First-principles data

Task: estimate the DD-PBE0 on HSE06 geometries result for a Cd-on-Si substitution (CdSi) in 4H-CSi (P63mc) (4H polytype, charge -1, spin 1/2, on the hexagonal site of Si, about C1 symmetry, nucleus: Si with 4 C at 1.85 to 1.89 Å, 1.85 Å from the atom with the most spin).
Answer: N↑ − N↓ in the atom's Voronoi cell 0.010 electrons

Task: estimate the DD-PBE0 on HSE06 geometries result for the S-Ca pair (SO–CaHf) in baddeleyite-type HfO2 (charge +1, spin 1/2, on the O site with 3 Hf at a mean 2.08 Å, about C1 symmetry, nucleus: S with 1 O at 1.64 Å, 2 Hf at 2.50 to 2.60 Å and 1 Ca at 2.68 Å, part of the defect and with the most spin) (remark: this charge is never the stable one).
Answer: N↑ − N↓ in the atom's Voronoi cell 0.475 electrons